First-principles data

* the gas-phase ion-pair formation e⁻ + Si(iPr)Cl2 → Si(iPr)Cl⁺ + Cl⁻ + e⁻: PBE0-D3(BJ)//ωB97X-D3(BJ) (remark: not checked against measurements) 0 K thermochemical limit for the reaction 8.05 eV
* tetragonal (P42/nmc) HfO2:Al with Al at a cation-site fraction of 6.25% and compensating V_O at an O-site fraction of 1.56%, clamped to the polar phase's (001) plane at +3% biaxial strain, in its own lowest orientation, one quasi-random Hf30Al2O63 cell: DFT-LDA (remark: not checked against measurements; the tetragonal cell is distorted, and is tetragonal only on average) pseudocubic short-axis length 4.941 angstrom, pseudocubic lattice parameter bpc, with apc ≤ bpc ≤ cpc 5.107 angstrom, longest pseudocubic lattice parameter 5.322 angstrom
* amorphous In-Ga-Zn oxide (In:Ga:Zn = 3:2:1), O atom (bonded to 2 Ga and 2 Zn at 1.84 to 2.09 Å), defect-free, quenched sample 1: HSE06 on r²SCAN geometries (remark: such values missed their lab check; a learned potential made the glass) C_Q(¹⁷O) -2.61 MHz
* gaseous Ru(cymene)(tmm), 10 Pa in 100 Pa of N2, cymene: p-cymene, tmm: trimethylenemethane: unimolecular rate theory on ωB97M(2)//PBE0-D3(BJ) (remark: the same calculation in ωB97M-V missed its lab check on main-group rates; far from the other functionals) log10 of the upper limit to the total single-step unimolecular decomposition rate in s⁻¹ at 100 °C -29.9, log10 of the upper limit to the total single-step unimolecular decomposition rate in s⁻¹ at 200 °C -19.4, log10 of the upper limit to the total single-step unimolecular decomposition rate in s⁻¹ at 300 °C -12.6, log10 of the upper limit to the total single-step unimolecular decomposition rate in s⁻¹ at 400 °C -7.8, T at which k_uni,max = 0.01 s⁻¹ (upper bound, all one-step unimolecular decomposition channels) 585 °C
* 4H-SiC, O–C complex (O_i–C_i), 4H polytype, charge +2, Cs symmetry, local vibrational mode: the 5th highest of 6 found about its light atoms, mostly of atoms other than the defect's C and O, in a phonon gap: r2SCAN meta-GGA (remark: its lab check passed, but had no case like this; further local modes may be missing) harmonic wavenumber 702 cm⁻¹, harmonic wavenumber for ¹²C → ¹³C substitution at a site 1.39 Å from the C atom of the defect 688 cm⁻¹
* amorphous In-Ga-Zn-O (In:Ga:Zn = 2:1:1), In atom (bonded to 5 O; 3.26 Å from the defect) at interstitial H (charge -1; as H on metal; nearest metals Ga at 1.6 Å, Zn at 2.4 Å, In at 2.7 Å, In at 3.3 Å and In at 3.3 Å): r2SCAN meta-GGA (remark: such values missed their lab check, which had only other elements; a learned potential made the glass; usually not the lowest form at this charge) QCC C_Q for In-115 204 MHz, η (EFG) 0.80
* gas-phase fragmentation of precursor ion SiH2(NH2)⁺ to product ion SiH2⁺ and neutral NH2: ωB97M-V//ωB97X-D3(BJ) (remark: not checked against measurements) dissociation energy D_0 5.82 eV
* the gas-phase silylation SiH3N(CH3)2 + SiH4 → Si2H6 + HN(CH3)2: ωB97X-D3(BJ) ΔrS(298 K, 1 bar) 13.1 J/(mol K), ΔZPE of reaction 7.6 kJ mol⁻¹
* hexagonal La2O3, O–O complex (O_i–O_i), in its lowest form at each charge: HSE06 hybrid DFT (remark: not checked against measurements) algebraically smallest eigenvalue of Pij, the elastic dipole tensor, in the -4 charge state with EF at the valence-band edge (positive if the crystal expands) 21.0 eV, intermediate principal value of the elastic dipole tensor (positive = expansive) for charge state -4, Fermi level at the VBM 24.6 eV, P1 in the -4 charge state for EF = Ev (elastic dipole principal values ordered P1 ≥ P2 ≥ P3, positive for dilatation of the crystal) 34.1 eV
* amorphous InGaZnO4 (a-InGaZnO4), O atom (bonded to 1 In and 2 Ga; to 2 In and 2 Ga without the defect; 3.73 Å from the defect) at an O vacancy (charge +2; the missing O was bonded to 3 In and 1 Zn; nearest metals Zn at 1.7 Å, In at 2.2 Å, In at 2.3 Å, Ga at 3.1 Å and Ga at 3.3 Å): HSE06 on r²SCAN geometries (remark: such values missed their lab check; a learned potential made the glass; includes a lasting rearrangement of the glass) C_Q(¹⁷O) -2.80 MHz
* amorphous In-Ga oxide (In:Ga = 1:5), In atom (with a share of the trapped electrons; neighbours O at 2.17, 2.18, 2.24, 2.34 and 2.48 Å; nearest metal In at 2.77 Å; 2.74 Å from the defect) at interstitial H (charge -1; as a hydroxyl; nearest metals Ga at 2.4 Å, Ga at 2.7 Å, In at 2.7 Å, Ga at 2.9 Å and Ga at 3.6 Å): LAK ΔSCF on r²SCAN geometries (remark: not checked against measurements; a learned potential made the glass; metals trap two of the electrons, and in HSE06 such forms are almost never as stable as charge +1; includes a lasting rearrangement of the glass; without the cell's charged background, about 0.2 eV higher per unit of positive charge) In 3d core-level binding energy shift relative to the In average in the defect-free film -0.19 eV
* Zr at the Σ17 (410)[001] symmetric tilt grain boundary in fcc Cu, one solute atom per 0.79 nm²: RPBE (remark: only its sign in r2SCAN was checked against measurements) free-surface minus interface segregation energy per solute atom (Rice-Wang, negative = embrittling), with the most stable site on either fracture surface 1.34 eV
* thermal ALD of molybdenum films on Mo(111) from MoCl4, with H2 as the second reactant, doses: 10 Pa for 2 s then 100 Pa for 10 s, with 5 s purges: a mean-field microkinetic model on r²SCAN+rVV10//rev-vdW-DF2 (worse than guessing on published processes) (remark: this model missed its lab check; self-limited growth) net Mo GPC at 200 °C 0.27 atoms/nm², net Mo GPC at 300 °C 0.35 atoms/nm², net Mo GPC at 400 °C 0.73 atoms/nm²
* MoH2/t-MoSi2(112) (Si-terminated): optB88-vdW//rev-vdW-DF2 (remark: the same calculation in rev-vdW-DF2 missed its lab check) energy of formation from Mo(s) and H2(g) -0.11 eV
* gas-phase dissociative electron attachment e⁻ + WCl5(OMe2) → WCl4(OMe2)⁻ + Cl: r²SCAN-D4//ωB97X-D3(BJ) (remark: not checked against measurements) 0 K thermochemical limit for the reaction 1.22 eV
* wurtzite GaN, Sc substituting for Ga (Sc_Ga), in its lowest form at each charge: r2SCAN meta-GGA (remark: not checked against measurements) defect relaxation volume for q = 0 5.6 Å^3, formation energy sensitivity to equibiaxial tensile strain in the (001) plane for the defect with charge 0, ∂E_form/∂ε -133 meV/%, strain derivative of the defect formation energy under uniaxial tension along [100], charge state 0 -45 meV/%